Simulation summary

Crystal & Space group & Theory & Result \\
\hline
orthorhombic Ca$_{2}$Ge$_{2}$Bi & Cmmm & r²SCAN+rVV10 & principal component of the electric field gradient at the calcium site -1.13 ×10²¹ V/m²; η of the EFG at Ca 0.46; Ca NQCC (absolute value) 1.12 MHz; highest NQR transition frequency for Ca 0.234 MHz; principal component of the electric field gradient at the germanium site -10.5 ×10²¹ V/m²; η of the EFG at Ge 0.18 \\
ZnGa2Cl6 & C2/c & r²SCAN+rVV10 & principal component of the electric field gradient at the zinc site -3.13 ×10²¹ V/m²; η of the EFG at Zn 0.99; Zn NQCC (absolute value) 9.23 MHz; highest NQR transition frequency for Zn 2.45 MHz; principal component of the electric field gradient at the gallium site -12.6 ×10²¹ V/m²; η of the EFG at Ga 0.55 \\
orthorhombic HfAl$_{2}$Si & Cmcm & DFT-r2SCAN & principal component of the electric field gradient at the hafnium site -11.9 ×10²¹ V/m²; η of the EFG at Hf 0.93; Hf NQCC (absolute value) 968 MHz; highest NQR transition frequency for Hf 188 MHz; principal component of the electric field gradient at the aluminum site 0.32 ×10²¹ V/m²; η of the EFG at Al 0.63 \\
C13H12Br2N2OZn & P-1 & r²SCAN+rVV10 & principal component of the electric field gradient at the zinc site 4.09 ×10²¹ V/m²; η of the EFG at Zn 0.49; Zn NQCC (absolute value) 12.1 MHz; highest NQR transition frequency for Zn 3.48 MHz; principal component of the electric field gradient at the oxygen site 24.0 ×10²¹ V/m²; η of the EFG at O 0.38 \\